NiGe (nickel germanide) (space group C2/m, no. 12) by HISS → computed band-gap energy 0.00 eV
TaGa2O4 (space group Imma) by SevenNet-0 (machine-learned potential) (remark: doubtful: it relaxed to a cell whose proportions differ from the given one's by over 8%) → formation energy per atom -1.77 eV per atom
Ti-Co-Cu compound TiCoCu (space group I4mm, no. 107), P = 7.5 GPa by r²SCAN → cell volume per atom 12.2 A^3/atom
ordered WSe0.25Te1.75 (space group Pm, no. 6), +2.4% [100] uniaxial strain by r2SCAN+rVV10 → lattice parameter a 6.231 Å, lattice parameter b 3.499 Å, lattice parameter c 14.09 Å, density 9.229 g/cm^3, average nearest-neighbor distance 2.683 Å, shortest Te–neighbor distance in the first coordination shell 2.719 Å
LuPt2Ge2 (space group I4/mmm) by HSE06 (remark: doubtful: it includes the strain energy of another functional's geometry) → formation energy per atom -0.86 eV per atom
CN2Pd (space group Cmcm, no. 63), lattice fixed to that of NiCN2 by PBEsol (remark: doubtful: a missing or small moment may come from starting with too little spin, or none) → D(E) averaged from about 0.4 eV below to about 0.4 eV above E_F 0.270 states/eV per atom
AsHf6Sb2 (space group P-62m, no. 189) by PET-OMat-S (machine-learned potential) (remark: without LO-TO splitting) → top zone-centre optical mode 260 cm^-1
As3B2BiIn2 (space group Fmm2, no. 42) by PET-OMat-S (machine-learned potential) (remark: without LO-TO splitting) → top zone-centre optical mode 604 cm^-1
KScSe2 (space group P3m1) by PBEsol → cell volume per atom 27.7 A^3/atom
ordered Ba2Al0.5In0.5SnSb (space group Pm, no. 6) by PET-OMAD-S (machine-learned potential) (remark: without LO-TO splitting) → top zone-centre optical mode 257 cm^-1
yttrium copper tin selenide Y3CuSnSe7 (space group P63, no. 173), lattice fixed to that of La3CuSnSe7 by HSE06 → computed lowest direct bandgap 2.296 eV
cubic perovskite barium bismuthate, P = 2 GPa by vdW-DF2 → Hill-averaged Poisson ratio 0.269, isotropic aggregate V_P 4.968 km/s, speed of sound (shear waves, polycrystal) 2.793 km/s, elastic-constant Debye temperature T_D 354.2 K
Ruddlesden–Popper K3Cd2F7 (space group I4/mmm) by r²SCAN (remark: doubtful) → hole effective mass (harmonic mean over directions) 1.315 m_e
silver thallium zirconium sulfide Ag3TlZrS4 (space group P-43m, no. 215) by HSE06 → computed lowest direct bandgap 3.493 eV, hole effective mass (harmonic mean over directions) 0.810 m_e
Pt-Au-Pb compound PtAuPb2 (space group Pmma, no. 51) by PET-OMAD-S (machine-learned potential) → elastic-constant Debye temperature T_D 129.4 K
titanium niobium nitride TiNbN2 (space group P4/mmm, no. 123), (001) in-plane biaxial strain of -1.6% by r²SCAN (remark: doubtful) → strain energy E_s 11.87 meV atom⁻¹